| Crystal | Symmetry | Case | Functional | Remark | Result | expt. |
|---|---|---|---|---|---|---|
| CdPt2Fe | P4/mmm | - | DFT-PBEsol | - | magnetic moment per atom 0.9 μB/atom | - |
| L12 CrPt3 | Pm-3m | -1.5% biaxial strain in the (001) plane | WC | doubtful | average electron speed at the Fermi level 2.917 10⁵ m/s | - |
| ZnCd2MgSe4 | P-42m | - | hybrid DFT (HSE06) | - | computed lowest direct band-gap energy E_dir 2.105 eV; direction-averaged hole mass mh (harmonic mean) 0.350 mₑ | - |
| Cu2CaSi2 | Fmmm | - | PET-OMAD-S (machine-learned potential) | - | compression modulus 96 GPa | Cu2CaSi2 (I4/mmm): bulk modulus = 93 GPa |
| HgCd3Se4 | P3m1 | on the lattice of Cd3HgS4 | DFT (LDA) | doubtful: the gap is so narrow that the bands may be crossed or inverted | computed lowest direct band-gap energy E_dir 0.106 eV | - |
| Cd2K2F4BrCl | I4mm | - | hybrid DFT (HSE06) | - | computed E_gap 4.6 eV | - |
| H2InBr5 | P1 | - | AFQMC | - | E_coh per atom 2.387 eV atom⁻¹ | - |
| Al3PdZr2 | R-3m | - | optB88-vdW | - | average volume per atom 18 Å³/atom | - |
| CoRhLaCa | Amm2 | - | DFT (r2SCAN) | doubtful: it relaxed to a cell whose proportions differ from the given one's by over 8% | Poisson's ratio νH in the Hill approximation 0.328; longitudinal sound velocity vl (polycrystalline) 3.524 km/s; transverse sound velocity vt of the polycrystalline aggregate 1.782 km/s; Debye temperature from elastic constants 206.4 K | - |
| Cd2CaSr | Fm-3m | - | DFT (LDA) | - | near-Fermi-level density of states (DOS, window half-width ≈ 0.2 eV) 0.665 states/eV per atom; average electron speed at the Fermi level 5.653 10⁵ m/s | - |
| Au2TiF6 | P-31m | - | DFT-PBEsol | - | lowest q = 0 optical phonon frequency ν_opt (minus sign if imaginary) -37.53 cm⁻¹ | - |
| Hf3N | P6_322 | - | vdW-DF-C09 | - | formation energy from the elements -1.2 eV atom⁻¹ | - |
| Cd5PbTe2S4 | P1 | - | PET-OMAD-S (machine-learned potential) | - | compression modulus 44 GPa | - |
| TaW2B6 | R-3m | -0.5% uniaxial strain along [11-20] | mBEEF | - | average volume per atom 9 Å³/atom | - |
| NbTiZr2Ge2 | P-4m2 | - | DFT-PBEsol | - | second-order elastic constant C33 306.9 GPa; second-order elastic constant C44 89.18 GPa; orientationally averaged unscreened plasma frequency 3.548 eV; intraband plasma frequency ωp (E ∥ ab) 3.791 eV; c-axis unscreened plasma energy 3.002 eV; product of resistivity and electron mean free path, averaged over directions 15.77 10⁻¹⁶ Ω m² | - |
| Mn5Pt | Cmmm | - | PET-OMat-S (machine-learned potential) | - | G_VRH 77.31 GPa; polycrystalline Young's modulus (Hill) 180.7 GPa; Poisson's ratio νH in the Hill approximation 0.169; longitudinal sound velocity vl (polycrystalline) 4.379 km/s; transverse sound velocity vt of the polycrystalline aggregate 2.764 km/s; Debye temperature from elastic constants 386.6 K | - |
| Rb3SbTe3 | R3m | - | DFT (LDA) | - | average volume per atom 38 Å³/atom | - |
| SnTiS2Te2 | C2 | - | DFT (r2SCAN) | - | formation energy from the elements -0.6 eV atom⁻¹ | - |
| CuAl2-type In2Ag | - | - | HISS+SOC | - | near-Fermi-level density of states (DOS, window half-width ≈ 0.2 eV) 0.308 states/eV per atom | - |
| MnCr3Ta2 | R-3m | - | hybrid DFT (HSE06) | - | formation energy from the elements 0.7 eV atom⁻¹ | - |
| NaAgGa2Te4 | I-4 | -2.25% biaxial strain in the (001) plane | HSEsol | - | average volume per atom 31 Å³/atom | - |
| Au3Cu5 | Cmmm | at 9 GPa | PBEsol+D3 | - | near-Fermi-level density of states (DOS, window half-width ≈ 0.2 eV) 0.262 states/eV per atom | - |
| Mo3Nb | Fm-3m | - | PET-OMat-S (machine-learned potential) | without LO-TO splitting | highest Γ-point phonon frequency 238 cm⁻¹ | - |
| Ti2Pr2O5S2 | I4/mmm | - | DFT (r2SCAN) | - | maximum local spin moment 1.850 μ_B | - |
| Pd4Se | P-42_1c | +2.4% uniaxial strain along [001] | PET-OMAD-S (machine-learned potential) | without LO-TO splitting | highest Γ-point phonon frequency 231 cm⁻¹ | - |
| CsOsF6 | R-3 | -1.5% uniaxial strain along [1-100] | r²SCAN+D3(BJ)-ATM | - | magnetic moment per atom 0.4 μB/atom | - |
| rock-salt CsF | Fm-3m | +1.6% uniaxial strain along [001] | DFT (LDA) | - | conduction-band effective mass 0.40 mₑ | - |
| Ru6NbTa3 | Amm2 | - | DFT (r2SCAN) | - | formation energy from the elements -0.3 eV atom⁻¹ | - |
| CdMg3Te4 | P-43m | - | PET-MAD-S 1.6 (machine-learned potential) | - | average volume per atom 34 Å³/atom | - |
| beta-cristobalite silicon(IV) oxide | I-42d | - | HSE06+BSE | - | binding energy E_bind of the lowest momentum-direct exciton 1.321 eV; 589 nm refractive index with excitonic contributions included 1.522 | SiO2 (amorphous): refractive index = 1.458 (fibre core); SiO2 (α-quartz, P3121): exciton binding energy = 0.6 eV (single crystal, approximate, absorption edge minus first exciton peak) |
| BaYNi2Si2 | P4mm | - | DFT-PBEsol | - | lowest q = 0 optical phonon frequency ν_opt (minus sign if imaginary) 94.99 cm⁻¹; phonon-limited basal-plane resistivity at room temperature 35.42 μΩ·cm; phonon-limited resistivity along the c axis at room temperature 186.7 μΩ·cm; dimensionless electron–phonon coupling λel-ph 0.355; electronic mean free path at room temperature 4.886 nm | - |
| SnGe5S2Te4 | Cm | -1% uniaxial strain along [100] | GLLB-SC | - | computed lowest direct band-gap energy E_dir 0.904 eV | - |